Calculated properties

Task: estimate the SCAN result for a Sb atom occupying a Si lattice site (site 2 of 2) in N4Si2Sn (P21/m) (1-in-8 replacement) (remark: doubtful: it includes the strain energy of another functional's geometry).
Answer: substitution energy 6.2 eV

Q: What does PET-OMat-S (machine-learned potential) give for a Se atom occupying a S lattice site in HfSTe (P-6m2) (1-in-8 replacement) (remark: doubtful: it includes the strain energy of another functional's geometry)?
A: The substitution energy is 0.2 eV.

Q: What does r2SCAN+D3(BJ) give for a Sn atom occupying an In lattice site in indium monosulfide (Pnnm) (1-in-16 replacement) (remark: doubtful)?
A: The substitution energy is 1.1 eV.

Q: What does PBE give for a Nb atom occupying a W lattice site in ordered TaW0.5Mo0.5N2 (P-6m2) (1-in-4 replacement)?
A: The substitution energy is -2.0 eV.

Task: estimate the PBEsol result for a Sn atom occupying a Ga lattice site in ordered AgIn0.5Ga0.5Te2 (I-4) (1-in-5 replacement).
Answer: substitution energy 0.9 eV

Task: estimate the PBEsol result for a P atom occupying an O lattice site in inverse perovskite Ca3OPb (1-in-7 replacement).
Answer: substitution energy 5.0 eV

Q: What does LDA give for a S atom occupying a Te lattice site (site 5 of 7) in Bi2GeSb2Te7 (P3m1) (1-in-21 replacement) (remark: doubtful: it includes the strain energy of another functional's geometry)?
A: The substitution energy is -0.3 eV.

Q: What does RPBE give for a Sn atom occupying a Si lattice site in orthorhombic nickel monosilicide (Pnma) (1-in-16 replacement) (remark: doubtful: it includes the strain energy of another functional's geometry)?
A: The substitution energy is 1.5 eV.

Task: estimate the PBEsol result for N substituting for C (next to 4 Si) in SiGeC2 (P-4m2) (1 in 16).
Answer: substitution energy -0.5 eV

Q: What does PBE give for an Ag atom occupying a Pd lattice site in platinum palladium silicide (PtPdSi) (F-43m) (1-in-8 replacement) (remark: doubtful)?
A: The substitution energy is 1.5 eV.

Task: estimate the SCAN result for an In atom occupying a Cd lattice site in zincblende cadmium sulphide (1-in-16 replacement) (remark: doubtful: it includes the strain energy of another functional's geometry).
Answer: substitution energy 0.9 eV

Q: What does PET-OMat-S (machine-learned potential) give for a S atom occupying a B lattice site (site 2 of 2) in scandium niobium boride (ScNbB4) (Pmmm) (1-in-16 replacement)?
A: The substitution energy is 3.1 eV.